Relaxed structures from a DFT study of these cases:
- a 2-atom W cluster on bare monoclinic WO3(001)
- a single W adatom on bare monoclinic WO3(001)
- a 3-atom W cluster on bare monoclinic WO3(001)
- a 4-atom W cluster on bare monoclinic WO3(001)
- a 5-atom W cluster on bare monoclinic WO3(001)
- a 6-atom W cluster on bare monoclinic WO3(001)

They can include metastable forms and reference structures, such as a clean host or a free molecule. Learned potentials proposed many of the starting structures, and made any amorphous part.

A slab (O96W34, net moment 0.9 μB), relaxed in r2SCAN+rVV10 with the first 64 atoms held:
130
Lattice="10.4162 0 0 -0.0416 10.4161 0 0 0 34.3" pbc="T T F"
O 4.424 1.112 2
O 9.318 1.441 2.007
O 9.612 6.32 2
O 4.089 6.649 2.007
W 4.149 1.048 3.661
W 9.276 1.123 3.662
O 8.126 4.812 3.746
O 2.88 4.854 3.699
W 4.048 6.331 3.662
W 9.336 6.256 3.661
O 2.897 10.02 3.746
O 8.067 10.062 3.699
O 2.665 2.281 3.782
O 5.56 5.126 3.781
O 7.852 7.489 3.782
O 0.332 10.335 3.781
O 7.857 2.3 4.171
O 0.109 2.528 4.24
O 5.28 2.56 4.194
O 0.368 5.108 4.168
O 2.628 7.508 4.171
O 5.297 7.736 4.24
O 0.051 7.768 4.194
O 5.555 10.316 4.168
W 1.564 3.659 4.407
W 6.673 3.763 4.408
W 6.751 8.867 4.407
W 1.444 8.971 4.408
O 9.296 0.739 5.964
O 3.805 1.02 5.976
O 4.067 5.947 5.964
O 8.992 6.228 5.976
O 1.916 3.687 6.095
O 6.723 4.072 6.104
O 7.103 8.895 6.095
O 1.494 9.28 6.104
W 4.214 0.994 7.665
W 9.344 1.102 7.664
O 0.459 2.131 7.727
O 5.624 2.179 7.666
O 8.207 2.538 7.728
O 0.05 4.708 7.725
W 9.402 6.202 7.665
W 4.115 6.31 7.664
O 5.646 7.339 7.727
O 0.395 7.387 7.666
O 2.978 7.746 7.728
O 5.237 9.916 7.725
O 3.039 2.491 8.233
O 5.211 4.751 8.222
O 2.626 5.152 8.223
O 8.226 7.699 8.233
O -0.018 9.959 8.222
O 7.813 10.36 8.223
W 1.601 3.622 8.293
W 6.707 3.694 8.293
O 7.883 5.107 8.284
W 6.788 8.83 8.293
W 1.478 8.902 8.293
O 2.654 10.315 8.284
O 4.554 1.029 9.857
O 9.432 1.367 9.868
O 9.741 6.237 9.857
O 4.203 6.575 9.868
O 6.761 3.249 10.009
O 1.22 3.615 9.999
O 1.523 8.424 9.976
O 6.425 8.84 10.016
W 9.539 0.97 11.546
W 9.394 6.223 11.547
O 0.525 10.265 11.487
W 4.172 0.992 11.566
O 2.74 2.15 11.61
O 3.063 4.736 11.612
O 8.323 4.673 11.604
O 5.719 5.069 11.633
W 4.239 6.194 11.555
O 7.903 7.325 11.577
O 3.099 9.864 11.593
O 8.274 9.95 11.723
O 0.163 2.445 12.135
O 5.344 2.479 12.119
W 6.855 3.543 12.056
O 0.457 5.114 12.135
O 0.057 7.697 12.123
O 5.303 7.668 12.093
W 1.611 8.759 12.142
W 6.78 8.811 12.122
O 7.986 2.087 12.189
W 1.605 3.655 12.185
O 2.727 7.287 12.155
O 5.67 10.318 12.201
O 9.874 0.517 13.671
O 3.624 0.94 13.695
O 4.306 5.815 13.769
O 8.904 6.125 13.769
O 1.576 9.185 13.837
O 1.924 3.658 13.904
O 6.918 3.995 13.861
O 7.078 8.546 13.863
O 5.402 2.327 14.917
O 5.121 9.704 14.967
W 6.665 0.722 15.146
W 9.659 0.884 15.329
O 8.136 2.129 15.273
W 3.918 0.933 15.428
W 4.071 6.162 15.441
W 9.246 6.237 15.446
O 2.755 7.441 15.367
O 0.066 7.608 15.507
O 0.287 2.341 15.657
O 8.235 9.984 15.688
W 6.732 3.631 15.757
O 0.234 5.033 15.789
O 5.431 4.808 16.049
W 6.596 8.786 15.961
O 2.883 2.302 16.114
O 8.114 4.754 16.135
O 5.274 7.38 16.108
W 1.52 8.68 16.142
O 7.936 7.377 16.158
O 2.854 10.035 16.233
W 1.523 3.689 16.262
O 2.903 5.007 16.279
O 0.29 10.169 16.267
W 6.064 0.856 17.321
O 6.589 2.699 17.435
O 1.563 8.15 17.745
O 6.306 9.379 17.735
O 1.229 3.595 17.92

A slab (O96W34, net moment 2.5 μB), relaxed in r2SCAN+rVV10 with the first 64 atoms held:
130
Lattice="10.4162 0 0 -0.0416 10.4161 0 0 0 34.3" pbc="T T F"
O 4.424 1.112 2
O 9.318 1.441 2.007
O 9.612 6.32 2
O 4.089 6.649 2.007
W 4.149 1.048 3.661
W 9.276 1.123 3.662
O 8.126 4.812 3.746
O 2.88 4.854 3.699
W 4.048 6.331 3.662
W 9.336 6.256 3.661
O 2.897 10.02 3.746
O 8.067 10.062 3.699
O 2.665 2.281 3.782
O 5.56 5.126 3.781
O 7.852 7.489 3.782
O 0.332 10.335 3.781
O 7.857 2.3 4.171
O 0.109 2.528 4.24
O 5.28 2.56 4.194
O 0.368 5.108 4.168
O 2.628 7.508 4.171
O 5.297 7.736 4.24
O 0.051 7.768 4.194
O 5.555 10.316 4.168
W 1.564 3.659 4.407
W 6.673 3.763 4.408
W 6.751 8.867 4.407
W 1.444 8.971 4.408
O 9.296 0.739 5.964
O 3.805 1.02 5.976
O 4.067 5.947 5.964
O 8.992 6.228 5.976
O 1.916 3.687 6.095
O 6.723 4.072 6.104
O 7.103 8.895 6.095
O 1.494 9.28 6.104
W 4.214 0.994 7.665
W 9.344 1.102 7.664
O 0.459 2.131 7.727
O 5.624 2.179 7.666
O 8.207 2.538 7.728
O 0.05 4.708 7.725
W 9.402 6.202 7.665
W 4.115 6.31 7.664
O 5.646 7.339 7.727
O 0.395 7.387 7.666
O 2.978 7.746 7.728
O 5.237 9.916 7.725
O 3.039 2.491 8.233
O 5.211 4.751 8.222
O 2.626 5.152 8.223
O 8.226 7.699 8.233
O -0.018 9.959 8.222
O 7.813 10.36 8.223
W 1.601 3.622 8.293
W 6.707 3.694 8.293
O 7.883 5.107 8.284
W 6.788 8.83 8.293
W 1.478 8.902 8.293
O 2.654 10.315 8.284
O 4.554 1.029 9.857
O 9.432 1.367 9.868
O 9.741 6.237 9.857
O 4.203 6.575 9.868
O 6.774 3.273 10.027
O 1.22 3.559 10.026
O 1.484 8.523 10.023
O 6.466 8.845 10.031
W 4.255 0.973 11.575
W 9.329 1.128 11.575
O 5.271 4.728 11.634
O 7.882 5.141 11.609
O 2.595 5.15 11.642
W 9.411 6.217 11.57
W 4.069 6.341 11.624
O 8.317 7.791 11.619
O 2.614 10.383 11.553
O 3.085 2.552 11.702
O 10.371 9.967 11.702
O 7.804 10.407 11.798
W 1.59 3.592 12.007
W 6.694 3.683 11.987
O 5.713 7.337 11.997
O 3.033 7.838 12.049
W 1.472 8.94 12.03
O 0.471 2.082 12.053
O 5.655 2.117 12.129
O 8.286 2.577 12.128
O 0.06 4.744 12.087
W 6.805 8.788 12.066
O 5.22 9.919 12.093
O 0.454 7.397 12.161
O 4.201 5.999 13.508
O 8.968 6.328 13.635
O 3.865 1.014 13.797
O 1.528 9.452 13.842
O 1.706 3.521 13.878
O 7.093 8.746 13.943
O 9.44 0.896 13.989
O 6.665 3.879 13.951
O 2.927 7.726 15.014
W 9.424 6.238 15.3
W 3.972 6.28 15.337
O 0.193 7.764 15.275
O 3.468 4.487 15.388
W 4.192 0.948 15.492
O 5.785 6.933 15.466
O 0.545 5.209 15.558
O 5.538 10.095 15.569
W 9.503 1.056 15.688
W 6.893 3.563 15.737
W 1.774 3.666 15.745
O 8.355 4.785 15.731
W 1.557 8.933 15.663
O 5.432 2.317 15.836
W 6.944 8.82 15.826
O 0.248 2.531 16.006
O 2.817 2.174 16.109
O 8.059 2.249 16.183
O 8.267 7.385 16.191
O 3.022 10.05 16.213
O 8.178 10.089 16.229
O 0.382 10.29 16.292
O 6.191 4.651 17.138
O 1.875 7.816 17.298
W 5.521 6.411 17.391
O 2.101 4.626 17.48
O 6.151 8.236 17.465
W 2.812 6.306 17.75
O 4.329 6.449 18.877

A slab (O96W34, net moment 1.2 μB), relaxed in PBEsol with the first 64 atoms held:
130
Lattice="10.4162 0 0 -0.0416 10.4161 0 0 0 34.3" pbc="T T F"
O 4.424 1.112 2
O 9.318 1.441 2.007
O 9.612 6.32 2
O 4.089 6.649 2.007
W 4.149 1.048 3.661
W 9.276 1.123 3.662
O 8.126 4.812 3.746
O 2.88 4.854 3.699
W 4.048 6.331 3.662
W 9.336 6.256 3.661
O 2.897 10.02 3.746
O 8.067 10.062 3.699
O 2.665 2.281 3.782
O 5.56 5.126 3.781
O 7.852 7.489 3.782
O 0.332 10.335 3.781
O 7.857 2.3 4.171
O 0.109 2.528 4.24
O 5.28 2.56 4.194
O 0.368 5.108 4.168
O 2.628 7.508 4.171
O 5.297 7.736 4.24
O 0.051 7.768 4.194
O 5.555 10.316 4.168
W 1.564 3.659 4.407
W 6.673 3.763 4.408
W 6.751 8.867 4.407
W 1.444 8.971 4.408
O 9.296 0.739 5.964
O 3.805 1.02 5.976
O 4.067 5.947 5.964
O 8.992 6.228 5.976
O 1.916 3.687 6.095
O 6.723 4.072 6.104
O 7.103 8.895 6.095
O 1.494 9.28 6.104
W 4.214 0.994 7.665
W 9.344 1.102 7.664
O 0.459 2.131 7.727
O 5.624 2.179 7.666
O 8.207 2.538 7.728
O 0.05 4.708 7.725
W 9.402 6.202 7.665
W 4.115 6.31 7.664
O 5.646 7.339 7.727
O 0.395 7.387 7.666
O 2.978 7.746 7.728
O 5.237 9.916 7.725
O 3.039 2.491 8.233
O 5.211 4.751 8.222
O 2.626 5.152 8.223
O 8.226 7.699 8.233
O -0.018 9.959 8.222
O 7.813 10.36 8.223
W 1.601 3.622 8.293
W 6.707 3.694 8.293
O 7.883 5.107 8.284
W 6.788 8.83 8.293
W 1.478 8.902 8.293
O 2.654 10.315 8.284
O 4.554 1.029 9.857
O 9.432 1.367 9.868
O 9.741 6.237 9.857
O 4.203 6.575 9.868
O 6.747 3.274 10.042
O 1.211 3.591 10.008
O 1.504 8.482 10.005
O 6.43 8.802 10.037
W 4.2 0.985 11.562
W 9.46 0.997 11.564
O 2.748 2.16 11.621
O 3.018 4.752 11.562
W 4.178 6.203 11.562
W 9.433 6.227 11.566
O 7.935 7.349 11.634
O 3.06 9.899 11.597
O 8.224 9.96 11.641
O 0.474 10.27 11.641
O 8.283 4.715 11.686
O 5.669 5.053 11.687
W 6.818 3.568 12.008
O 7.976 2.108 12.134
O 0.444 5.093 12.108
O 2.741 7.329 12.113
W 6.788 8.801 12.123
O 5.622 10.267 12.145
O 0.144 2.419 12.171
O 5.333 2.447 12.156
W 1.596 3.607 12.163
O 5.352 7.608 12.212
O 0.092 7.689 12.154
W 1.601 8.813 12.17
O 9.558 0.493 13.748
O 3.611 0.947 13.681
O 4.067 5.657 13.725
O 9 6.174 13.782
O 1.881 3.622 13.893
O 6.863 3.952 13.909
O 7.231 8.739 13.905
O 1.715 9.153 13.906
O 5.399 9.986 15.197
O 5.471 2.179 15.278
W 9.527 0.88 15.42
W 3.918 1.097 15.387
O 8.108 2.197 15.403
W 4.127 6.005 15.406
O 5.672 7.159 15.409
W 9.403 6.291 15.456
O 0.379 7.498 15.486
W 6.885 3.738 15.742
O 3.098 7.526 15.702
O 0.247 2.27 15.75
O 0.17 4.954 15.916
W 6.759 8.559 15.853
O 2.84 2.323 16.098
O 5.392 4.76 16.136
O 0.297 10.079 16.132
O 2.802 4.98 16.175
O 8.104 4.957 16.181
W 1.641 8.708 16.174
W 1.447 3.652 16.34
O 8.296 7.499 16.318
O 7.987 10.244 16.271
W 6.471 1.022 16.524
O 3.115 10.1 16.464
W 5.02 9.599 17.204
O 6.71 2.647 17.407
O 1.577 8.324 17.828
O 6.297 8.412 17.833
O 1.282 3.562 18.022

A slab (O96W34, net moment 1 μB), relaxed in rev-vdW-DF2 with the first 64 atoms held:
130
Lattice="10.4162 0 0 -0.0416 10.4161 0 0 0 34.3" pbc="T T F"
O 4.424 1.112 2
O 9.318 1.441 2.007
O 9.612 6.32 2
O 4.089 6.649 2.007
W 4.149 1.048 3.661
W 9.276 1.123 3.662
O 8.126 4.812 3.746
O 2.88 4.854 3.699
W 4.048 6.331 3.662
W 9.336 6.256 3.661
O 2.897 10.02 3.746
O 8.067 10.062 3.699
O 2.665 2.281 3.782
O 5.56 5.126 3.781
O 7.852 7.489 3.782
O 0.332 10.335 3.781
O 7.857 2.3 4.171
O 0.109 2.528 4.24
O 5.28 2.56 4.194
O 0.368 5.108 4.168
O 2.628 7.508 4.171
O 5.297 7.736 4.24
O 0.051 7.768 4.194
O 5.555 10.316 4.168
W 1.564 3.659 4.407
W 6.673 3.763 4.408
W 6.751 8.867 4.407
W 1.444 8.971 4.408
O 9.296 0.739 5.964
O 3.805 1.02 5.976
O 4.067 5.947 5.964
O 8.992 6.228 5.976
O 1.916 3.687 6.095
O 6.723 4.072 6.104
O 7.103 8.895 6.095
O 1.494 9.28 6.104
W 4.214 0.994 7.665
W 9.344 1.102 7.664
O 0.459 2.131 7.727
O 5.624 2.179 7.666
O 8.207 2.538 7.728
O 0.05 4.708 7.725
W 9.402 6.202 7.665
W 4.115 6.31 7.664
O 5.646 7.339 7.727
O 0.395 7.387 7.666
O 2.978 7.746 7.728
O 5.237 9.916 7.725
O 3.039 2.491 8.233
O 5.211 4.751 8.222
O 2.626 5.152 8.223
O 8.226 7.699 8.233
O -0.018 9.959 8.222
O 7.813 10.36 8.223
W 1.601 3.622 8.293
W 6.707 3.694 8.293
O 7.883 5.107 8.284
W 6.788 8.83 8.293
W 1.478 8.902 8.293
O 2.654 10.315 8.284
O 4.554 1.029 9.857
O 9.432 1.367 9.868
O 9.741 6.237 9.857
O 4.203 6.575 9.868
O 6.749 3.241 10.044
O 1.178 3.59 10.009
O 1.508 8.45 10.006
O 6.402 8.803 10.04
O 3.048 4.697 11.53
W 4.183 0.983 11.564
W 9.479 0.961 11.561
O 2.697 2.104 11.596
W 4.191 6.164 11.561
W 9.417 6.224 11.569
O 7.891 7.3 11.618
O 3.113 9.837 11.595
O 8.259 9.907 11.617
O 0.524 10.288 11.612
O 8.329 4.653 11.678
O 5.716 5.071 11.668
W 6.834 3.533 12.02
O 0.474 5.12 12.149
W 6.773 8.797 12.142
O 7.94 2.045 12.169
O 0.102 2.432 12.212
O 5.29 2.476 12.172
W 1.579 3.6 12.174
O 2.711 7.26 12.156
O 5.32 7.62 12.25
O 0.055 7.713 12.173
W 1.62 8.78 12.176
O 5.658 10.297 12.178
O 3.58 0.941 13.7
O 4.091 5.546 13.731
O 9.587 0.414 13.76
O 8.937 6.146 13.787
O 1.929 3.592 13.895
O 6.874 3.956 13.925
O 7.268 8.724 13.913
O 1.725 9.17 13.906
O 5.387 9.928 15.212
O 5.492 2.133 15.286
W 9.55 0.836 15.431
W 3.918 1.069 15.408
O 8.138 2.17 15.402
W 4.142 5.954 15.405
W 9.416 6.263 15.448
O 5.721 7.087 15.384
O 0.407 7.46 15.409
O 3.138 7.513 15.632
O 0.293 2.221 15.748
W 6.908 3.709 15.765
O 0.179 4.904 15.869
W 6.771 8.503 15.872
O 2.876 2.31 16.174
O 5.394 4.707 16.183
O 8.118 4.93 16.234
O 2.799 4.982 16.226
W 1.658 8.657 16.176
O 0.301 10.025 16.189
O 7.997 10.204 16.287
W 1.458 3.622 16.387
O 8.344 7.479 16.356
O 3.108 10.068 16.497
W 6.48 0.975 16.556
W 5.025 9.541 17.238
O 6.743 2.599 17.441
O 1.601 8.184 17.814
O 6.302 8.337 17.861
O 1.231 3.556 18.07

A slab (O96W34), relaxed in PBEsol with the first 64 atoms held:
130
Lattice="10.4162 0 0 -0.0416 10.4161 0 0 0 34.3" pbc="T T F"
O 4.424 1.112 2
O 9.318 1.441 2.007
O 9.612 6.32 2
O 4.089 6.649 2.007
W 4.149 1.048 3.661
W 9.276 1.123 3.662
O 8.126 4.812 3.746
O 2.88 4.854 3.699
W 4.048 6.331 3.662
W 9.336 6.256 3.661
O 2.897 10.02 3.746
O 8.067 10.062 3.699
O 2.665 2.281 3.782
O 5.56 5.126 3.781
O 7.852 7.489 3.782
O 0.332 10.335 3.781
O 7.857 2.3 4.171
O 0.109 2.528 4.24
O 5.28 2.56 4.194
O 0.368 5.108 4.168
O 2.628 7.508 4.171
O 5.297 7.736 4.24
O 0.051 7.768 4.194
O 5.555 10.316 4.168
W 1.564 3.659 4.407
W 6.673 3.763 4.408
W 6.751 8.867 4.407
W 1.444 8.971 4.408
O 9.296 0.739 5.964
O 3.805 1.02 5.976
O 4.067 5.947 5.964
O 8.992 6.228 5.976
O 1.916 3.687 6.095
O 6.723 4.072 6.104
O 7.103 8.895 6.095
O 1.494 9.28 6.104
W 4.214 0.994 7.665
W 9.344 1.102 7.664
O 0.459 2.131 7.727
O 5.624 2.179 7.666
O 8.207 2.538 7.728
O 0.05 4.708 7.725
W 9.402 6.202 7.665
W 4.115 6.31 7.664
O 5.646 7.339 7.727
O 0.395 7.387 7.666
O 2.978 7.746 7.728
O 5.237 9.916 7.725
O 3.039 2.491 8.233
O 5.211 4.751 8.222
O 2.626 5.152 8.223
O 8.226 7.699 8.233
O -0.018 9.959 8.222
O 7.813 10.36 8.223
W 1.601 3.622 8.293
W 6.707 3.694 8.293
O 7.883 5.107 8.284
W 6.788 8.83 8.293
W 1.478 8.902 8.293
O 2.654 10.315 8.284
O 4.554 1.029 9.857
O 9.432 1.367 9.868
O 9.741 6.237 9.857
O 4.203 6.575 9.868
O 6.761 3.281 10.018
O 1.248 3.629 10.01
O 1.524 8.451 9.988
O 6.468 8.847 10.039
O 0.509 10.273 11.529
W 4.186 1.005 11.577
W 9.529 1.014 11.562
O 2.75 2.174 11.624
O 8.32 4.699 11.629
W 4.229 6.226 11.568
W 9.419 6.219 11.561
O 7.922 7.346 11.639
O 3.081 9.894 11.623
O 3.077 4.755 11.669
O 5.713 5.078 11.675
O 8.28 9.969 11.802
O 0.164 2.476 12.093
O 5.355 2.471 12.121
W 6.848 3.581 12.096
O 0.469 5.124 12.131
O 2.741 7.31 12.139
O 0.071 7.7 12.109
O 5.323 7.678 12.086
W 6.797 8.823 12.123
O 8.002 2.108 12.189
W 1.626 3.656 12.196
W 1.6 8.786 12.158
O 5.663 10.312 12.187
O 9.967 0.635 13.695
O 3.62 0.965 13.698
O 4.334 5.896 13.816
O 8.977 6.146 13.81
O 1.886 3.627 13.928
O 6.926 3.981 13.882
O 7.024 8.572 13.916
O 1.561 9.127 13.875
O 5.304 2.448 14.872
O 5.194 9.83 14.987
W 6.686 0.913 15.16
O 8.233 2.238 15.325
W 9.679 0.907 15.362
W 3.931 0.985 15.434
W 4.148 6.155 15.51
W 9.232 6.175 15.51
O 2.833 7.472 15.524
O 8.194 10.039 15.574
O 0.129 7.496 15.725
O 0.347 2.289 15.833
W 6.693 3.532 15.825
O 0.202 4.946 15.836
W 6.641 8.794 15.914
O 5.409 4.807 16.115
O 8.048 4.804 16.138
O 2.921 2.343 16.178
O 7.962 7.45 16.151
O 5.34 7.456 16.157
W 1.542 8.668 16.226
O 2.845 10.086 16.2
W 1.546 3.696 16.344
O 2.88 5.038 16.253
O 0.243 10.108 16.271
W 6.11 0.98 17.342
O 6.599 2.794 17.623
O 6.502 9.533 17.663
O 1.637 8.285 17.875
O 1.311 3.668 18.021

A slab (O96W34), relaxed in rev-vdW-DF2 with the first 64 atoms held:
130
Lattice="10.4162 0 0 -0.0416 10.4161 0 0 0 34.3" pbc="T T F"
O 4.424 1.112 2
O 9.318 1.441 2.007
O 9.612 6.32 2
O 4.089 6.649 2.007
W 4.149 1.048 3.661
W 9.276 1.123 3.662
O 8.126 4.812 3.746
O 2.88 4.854 3.699
W 4.048 6.331 3.662
W 9.336 6.256 3.661
O 2.897 10.02 3.746
O 8.067 10.062 3.699
O 2.665 2.281 3.782
O 5.56 5.126 3.781
O 7.852 7.489 3.782
O 0.332 10.335 3.781
O 7.857 2.3 4.171
O 0.109 2.528 4.24
O 5.28 2.56 4.194
O 0.368 5.108 4.168
O 2.628 7.508 4.171
O 5.297 7.736 4.24
O 0.051 7.768 4.194
O 5.555 10.316 4.168
W 1.564 3.659 4.407
W 6.673 3.763 4.408
W 6.751 8.867 4.407
W 1.444 8.971 4.408
O 9.296 0.739 5.964
O 3.805 1.02 5.976
O 4.067 5.947 5.964
O 8.992 6.228 5.976
O 1.916 3.687 6.095
O 6.723 4.072 6.104
O 7.103 8.895 6.095
O 1.494 9.28 6.104
W 4.214 0.994 7.665
W 9.344 1.102 7.664
O 0.459 2.131 7.727
O 5.624 2.179 7.666
O 8.207 2.538 7.728
O 0.05 4.708 7.725
W 9.402 6.202 7.665
W 4.115 6.31 7.664
O 5.646 7.339 7.727
O 0.395 7.387 7.666
O 2.978 7.746 7.728
O 5.237 9.916 7.725
O 3.039 2.491 8.233
O 5.211 4.751 8.222
O 2.626 5.152 8.223
O 8.226 7.699 8.233
O -0.018 9.959 8.222
O 7.813 10.36 8.223
W 1.601 3.622 8.293
W 6.707 3.694 8.293
O 7.883 5.107 8.284
W 6.788 8.83 8.293
W 1.478 8.902 8.293
O 2.654 10.315 8.284
O 4.554 1.029 9.857
O 9.432 1.367 9.868
O 9.741 6.237 9.857
O 4.203 6.575 9.868
O 6.763 3.254 10.022
O 1.219 3.624 10.012
O 1.527 8.422 9.989
O 6.441 8.848 10.042
O 0.555 10.291 11.505
W 4.178 1.006 11.58
W 9.543 0.983 11.562
O 2.708 2.124 11.614
O 8.362 4.646 11.629
O 3.104 4.702 11.638
W 4.239 6.194 11.568
W 9.408 6.223 11.564
O 7.878 7.297 11.617
O 3.13 9.841 11.629
O 5.754 5.099 11.658
O 8.309 9.921 11.784
O 0.131 2.483 12.145
O 5.32 2.497 12.132
W 6.866 3.558 12.105
O 0.034 7.725 12.128
O 5.279 7.694 12.117
W 6.78 8.812 12.141
O 7.971 2.056 12.225
W 1.613 3.654 12.214
O 0.495 5.15 12.165
O 2.709 7.25 12.176
W 1.62 8.762 12.167
O 5.695 10.336 12.226
O 9.982 0.556 13.71
O 3.578 0.951 13.731
O 4.344 5.816 13.832
O 8.923 6.125 13.817
O 1.935 3.627 13.94
O 6.93 3.99 13.898
O 7.042 8.533 13.927
O 1.578 9.148 13.879
O 5.307 2.424 14.882
O 5.184 9.796 14.993
W 6.683 0.876 15.183
O 8.238 2.202 15.313
W 9.697 0.875 15.376
W 3.923 0.968 15.464
W 4.136 6.126 15.523
W 9.228 6.166 15.515
O 2.812 7.443 15.465
O 8.205 10.005 15.606
O 0.111 7.517 15.676
O 0.362 2.285 15.798
W 6.704 3.52 15.843
O 0.227 4.953 15.825
W 6.631 8.77 15.955
O 2.925 2.331 16.24
O 5.418 4.787 16.152
O 8.079 4.77 16.177
O 5.311 7.433 16.189
O 7.95 7.413 16.201
W 1.549 8.638 16.243
O 2.885 5.035 16.35
O 2.866 10.05 16.264
O 0.26 10.104 16.34
W 1.542 3.688 16.39
W 6.124 0.959 17.389
O 6.617 2.78 17.653
O 6.479 9.489 17.712
O 1.645 8.169 17.877
O 1.24 3.641 18.062

A slab (O96W35, net moment 1.9 μB), relaxed in r2SCAN+rVV10 with the first 64 atoms held:
131
Lattice="10.4162 0 0 -0.0416 10.4161 0 0 0 34.3" pbc="T T F"
O 4.424 1.112 2
O 9.318 1.441 2.007
O 9.612 6.32 2
O 4.089 6.649 2.007
W 4.149 1.048 3.661
W 9.276 1.123 3.662
O 8.126 4.812 3.746
O 2.88 4.854 3.699
W 4.048 6.331 3.662
W 9.336 6.256 3.661
O 2.897 10.02 3.746
O 8.067 10.062 3.699
O 2.665 2.281 3.782
O 5.56 5.126 3.781
O 7.852 7.489 3.782
O 0.332 10.335 3.781
O 7.857 2.3 4.171
O 0.109 2.528 4.24
O 5.28 2.56 4.194
O 0.368 5.108 4.168
O 2.628 7.508 4.171
O 5.297 7.736 4.24
O 0.051 7.768 4.194
O 5.555 10.316 4.168
W 1.564 3.659 4.407
W 6.673 3.763 4.408
W 6.751 8.867 4.407
W 1.444 8.971 4.408
O 9.296 0.739 5.964
O 3.805 1.02 5.976
O 4.067 5.947 5.964
O 8.992 6.228 5.976
O 1.916 3.687 6.095
O 6.723 4.072 6.104
O 7.103 8.895 6.095
O 1.494 9.28 6.104
W 4.214 0.994 7.665
W 9.344 1.102 7.664
O 0.459 2.131 7.727
O 5.624 2.179 7.666
O 8.207 2.538 7.728
O 0.05 4.708 7.725
W 9.402 6.202 7.665
W 4.115 6.31 7.664
O 5.646 7.339 7.727
O 0.395 7.387 7.666
O 2.978 7.746 7.728
O 5.237 9.916 7.725
O 3.039 2.491 8.233
O 5.211 4.751 8.222
O 2.626 5.152 8.223
O 8.226 7.699 8.233
O -0.018 9.959 8.222
O 7.813 10.36 8.223
W 1.601 3.622 8.293
W 6.707 3.694 8.293
O 7.883 5.107 8.284
W 6.788 8.83 8.293
W 1.478 8.902 8.293
O 2.654 10.315 8.284
O 4.554 1.029 9.857
O 9.432 1.367 9.868
O 9.741 6.237 9.857
O 4.203 6.575 9.868
O 6.729 3.261 9.976
O 1.164 3.587 9.995
O 1.492 8.504 9.992
O 6.356 8.798 9.984
O 2.711 2.155 11.54
O 2.981 4.729 11.514
W 4.185 6.159 11.548
O 7.91 7.381 11.546
O 8.164 9.955 11.524
W 4.212 1.046 11.552
W 9.377 0.958 11.551
O 8.275 4.719 11.64
O 5.666 5.035 11.648
W 9.388 6.273 11.573
O 3.03 9.91 11.603
O 0.411 10.261 11.828
O 7.955 2.119 12.087
W 1.531 3.59 12.071
O 0.438 5.063 12.138
O 2.74 7.311 12.124
O 0.122 2.412 12.177
O 5.31 2.454 12.151
W 6.851 3.62 12.202
O 5.332 7.58 12.22
O 0.114 7.683 12.152
W 1.646 8.816 12.23
W 6.735 8.795 12.161
O 5.584 10.259 12.162
O 3.548 0.971 13.65
O 4.112 5.537 13.666
O 8.87 6.236 13.68
O 9.159 0.603 13.776
O 1.952 3.48 13.87
O 6.915 3.916 13.93
O 7.218 8.787 13.858
O 1.851 9.086 13.986
O 5.54 7.265 15.142
O 10.357 4.49 15.155
O 0.623 7.364 15.218
W 4.053 0.991 15.284
W 4.191 5.951 15.329
O 5.408 10.105 15.344
O 5.382 2.265 15.368
W 8.929 5.798 15.379
W 9.248 0.763 15.471
O 0.229 1.931 15.754
W 1.43 3.366 15.752
O 7.958 1.963 15.943
O 2.565 5.111 15.882
O 3.252 7.504 15.944
O 0.134 9.799 15.895
W 6.394 8.667 15.974
O 2.889 2.282 16.107
W 1.826 8.673 16.129
O 5.268 4.777 16.205
O 2.974 10.165 16.19
W 6.589 3.315 16.337
O 7.766 7.204 16.3
O 8.128 9.706 16.308
O 7.933 4.622 16.423
W 9.498 8.135 16.352
W 0.792 5.962 16.663
O 1.022 4.058 17.399
O 5.778 8.629 17.553
O 6.329 2.915 17.957
O 1.76 8.954 18.019
W 0.404 7.682 18.304
